Simulation summary

Formula; Space group; Method; Result
Mg6Rh5Pd; Cmmm; r²SCAN; "elastic constant (C44) 76.9 GPa; elastic constant (C55) 76.8 GPa; elastic constant (C66) 48.8 GPa"
MnGaF5·2H2O; Imma; r2SCAN+U; "elastic constant (C11) 149 GPa; elastic constant (C12) 58.7 GPa; elastic constant (C13) 44.7 GPa; elastic constant (C22) 86.1 GPa; elastic constant (C23) 39.1 GPa; elastic constant (C33) 73.3 GPa"
V5W2Mo4; C2/m; r²SCAN; "elastic constant (C11) 402 GPa; elastic constant (C12) 160 GPa; elastic constant (C13) 169 GPa; elastic constant (C22) 414 GPa; elastic constant (C23) 165 GPa; elastic constant (C33) 398 GPa"
Y2Cr2C3; C2/m; r²SCAN; "elastic constant (C44) 56.9 GPa; elastic constant (C55) 92.2 GPa; elastic constant (C66) 96.7 GPa; elastic constant (C15) -33.6 GPa; elastic constant (C25) 12.0 GPa; elastic constant (C35) 27.0 GPa"